First-principles data

HSE06 on r²SCAN geometries predicts that a Ga atom (bonded to 4 O; 2.35 Å from the defect) at interstitial H (charge -1; as a hydroxyl; nearest metals Ga at 2.4 Å, In at 2.6 Å, In at 2.7 Å, Zn at 3.3 Å and In at 3.6 Å) in amorphous oxide with a metal composition of In:Ga:Zn = 3:1:2 (remark: such values missed their lab check; a learned potential made the glass; it may ionize in a larger cell; metals trap two of the electrons, and in HSE06 such forms are almost never as stable as charge +1) has a quadrupole coupling C_Q of ⁷¹Ga of -19.0 MHz.